cubic molybdenum (Mo) in Im$\bar{3}$m, substitutional Mn (Mo site) at the mixed-character 1/2⟨111⟩ dislocation with 71° between line and Burgers vector, 1/2⟨111⟩(110) slip system, dislocation line along ⟨111⟩, one defect every 8.1 Å along the dislocation; DFT (PBEsol); distance from Mn to its nearest atom (at the core): 2.35 Å; Löwdin charge of Mn (at the core): 0.29 e; distance of its best site from the core's centre: 1.3 Å; excess Voronoi volume of its best site in the clean core: -3.4 %
one Mg atom filling a single Al vacancy 2.2 Å beneath the Al/Rh-terminated (110) facet of RhAl; r²SCAN+rVV10 on rescaled rev-vdW-DF2 geometries (remark: the same calculation in rev-vdW-DF2 missed its lab check on pure metals); substitution energy (Mg taken from solid Mg, Al returned to solid Al): 1.08 eV; segregation energy (from the like site 4.3 Å deep, negative if this site is favored): 0.22 eV
a-Al$_2$O$_3$ with an OH site density of 7.2 sites/nm², reaction Mo(CO)6 → Mo(CO)5* + CO at a full inhibitor layer of butanoic acid (bound by nPrCOOH + OH* → C4H7O2* + H2O; 4.5 per nm²), 1.11 nm² supercell, gas pressure 10 Pa; transition-state theory on optB88-vdW//r²SCAN+rVV10 (remark: not checked against measurements; a surface atom is drawn up, over an unknown barrier; from a constrained structure, not a true saddle; one patch of a glass that a learned potential made; the final products' energy is unknown; the slab has a lower form; with estimated vibrations); log10 of the net rate per site in s⁻¹, ignoring competing reactions (150 °C): -53.1; log10 of the net rate per site in s⁻¹, ignoring competing reactions (250 °C): -43.0; log10 of the net rate per site in s⁻¹, ignoring competing reactions (350 °C): -36.1
gas-phase dissociation HfCl3(OEt)⁺ → HfCl2(OEt)⁺ + Cl; ωB97M-V//ωB97X-D3(BJ) (remark: not checked against measurements); dissociation energy at 0 K: 2.02 eV
acetic acid on the clean InP(110) surface, undissociated, 0.68 molecules/nm²; r²SCAN+rVV10; shortest bond from adsorbate O to surface In: 2.26 Å; largest change in C-O bond length on adsorption: -0.044 Å; largest change in O-H bond length on adsorption: 0.030 Å; largest change in C-C bond length on adsorption: -0.010 Å
a-In–Ga–Zn–O with cation ratio In:Ga:Zn = 4:1:1, O atom (bonded to 3 In and 1 Zn; 2.70 Å from the defect) at an O vacancy holding two H (charge +2; as one H on metal and a hydroxyl; the missing O was bonded to 2 In, 1 Ga and 1 Zn; nearest metals In at 1.6 Å, Ga at 2.4 Å, In at 2.5 Å, Zn at 2.8 Å and In at 3.7 Å); HSE06 on r²SCAN geometries (remark: such values missed their lab check; a learned potential made the glass); quadrupole coupling C_Q of ¹⁷O: 3.72 MHz
a-InGaZnO$_4$ (low density, 5.24 g/cc), O atom (bonded to 2 In, 1 Ga and 1 Zn at 2.03 to 2.29 Å), pristine, quenched model 5; r2SCAN meta-GGA (remark: such values missed their lab check; a learned potential made the glass); quadrupole coupling C_Q of ¹⁷O: -1.86 MHz; field-gradient asymmetry η: 0.49
gaseous SnCl4(py)⁻, doublet, anion of: tetrachloro(pyridine)tin; ωB97X-D3(BJ); zero-point energy: 2.572 eV